Task: estimate the transition-state theory on optB88-vdW//r2SCAN+rVV10 result for H2O adsorbed on a full inhibitor layer of aniline (bound by aniline → C6H6N* + ½ H2; 2.0 per nm²) on bare Co(0001) surface (1.47 nm² cell) (remark: r2SCAN+rVV10 missed its lab check on layers' densities and losses; includes a rearrangement of the surface).
Answer: Arrhenius activation energy of molecular desorption (250 °C) 0.38 eV, log10 of the rate constant of molecular desorption in s⁻¹ (150 °C) 11.0, log10 of the rate constant of molecular desorption in s⁻¹ (250 °C) 11.9, log10 of the rate constant of molecular desorption in s⁻¹ (350 °C) 12.4 and log10 of the rate constant of molecular desorption in s⁻¹ (450 °C) 12.8

Q: What does transition-state theory on rev-vdW-DF2//r2SCAN+rVV10 give for butylamine adsorbed on bare Ru(0001) surface (1.01 nm² cell) (remark: this method missed its lab check on desorption)?
A: The Arrhenius activation energy of molecular desorption (250 °C) is 1.54 eV, the log10 of the rate constant of molecular desorption in s⁻¹ (150 °C) is -0.2, the log10 of the rate constant of molecular desorption in s⁻¹ (250 °C) is 3.3, the log10 of the rate constant of molecular desorption in s⁻¹ (350 °C) is 5.7 and the log10 of the rate constant of molecular desorption in s⁻¹ (450 °C) is 7.4.

Task: estimate the transition-state theory on optB88-vdW//r2SCAN+rVV10 result for Mo(CO)6 adsorbed on a full inhibitor layer of benzenethiol (bound by PhSH + OH* → C6H5S* + H2O; 2.7 per nm²), less one molecule per cell, on a-Al2O3 (7.2 OH/nm²) (1.11 nm² cell) (remark: not checked against measurements; a better pose may have been missed; one patch of a glass that a learned potential made; the slab has a lower form; with estimated vibrations).
Answer: Arrhenius activation energy of molecular desorption (250 °C) 0.78 eV, log10 of the rate constant of molecular desorption in s⁻¹ (150 °C) 8.3, log10 of the rate constant of molecular desorption in s⁻¹ (250 °C) 10.1 and log10 of the rate constant of molecular desorption in s⁻¹ (350 °C) 11.3

Q: What does transition-state theory on rev-vdW-DF2//r2SCAN+rVV10 give for MoCl5 adsorbed on a full inhibitor layer of p-toluidine (bound by toluidine → C7H8N* + ½ H2; 2.0 per nm²), less one molecule per cell, on bare W(110) surface (1.48 nm² cell) (remark: not checked against measurements; with estimated vibrations)?
A: The Arrhenius activation energy of molecular desorption (400 °C) is 6.99 eV, the log10 of the rate constant of molecular desorption in s⁻¹ (250 °C) is -48.7, the log10 of the rate constant of molecular desorption in s⁻¹ (400 °C) is -33.7 and the log10 of the rate constant of molecular desorption in s⁻¹ (550 °C) is -24.2.